We ran HSE on monoclinic Be2Te3O8 (C2/c) and found that its computed minimum direct band gap is 4.73 eV and its computed band-gap energy (incl. SOC) is 4.57 eV.
When Ru3Ga2Sb5 (I-43m) is calculated with HSE, the computed minimum direct band gap is 0.87 eV and the computed band-gap energy (incl. SOC) is 0.36 eV.
When pyrite-type osmium ditelluride is calculated with r2SCANh, the computed minimum direct band gap is 0.66 eV, the mass density is 11.19 g/cm3 and the formation energy with respect to competing phases is 12 meV per atom.
We ran HSE on cubic calcium gallate (Fd-3m) and found that its computed minimum direct band gap is 4.59 eV.
When tetragonal LiMgOF (P4/nmm) is calculated with HSE, the computed minimum direct band gap is 7.33 eV.
We ran HSE on trigonal Ga2GeS2 (P-3m1) and found that its computed minimum direct band gap is 0.67 eV and its computed band-gap energy (incl. SOC) is 0.56 eV.
We ran HSE on rhombohedral GaNb4S8 (R3m) and found that its computed minimum direct band gap is 0.77 eV.
We ran r²SCAN on Zn2Sn3Ta2O13 (P-1) and found that its computed minimum direct band gap is 2.09 eV.
When skutterudite Co2Ge3S3 is calculated with HSE, the computed minimum direct band gap is 1.39 eV and the computed band-gap energy (incl. SOC) is 1.19 eV.
We ran HSE on beta-mercury tetraborate and found that its computed minimum direct band gap is 3.70 eV and its computed band-gap energy (incl. SOC) is 3.53 eV.
We ran HSE on antifluorite dimagnesium carbide and found that its computed minimum direct band gap is 2.31 eV.
When tetragonal SrPdSe (I4/mmm) is calculated with HSE, the computed minimum direct band gap is 1.31 eV and the computed band-gap energy (incl. SOC) is 0.72 eV.